First-principles data

theta-Al2O3, (100) face, 5.8 Å film by r2SCAN+D3(BJ)-ATM => valence band maximum below the vacuum level 7.32 eV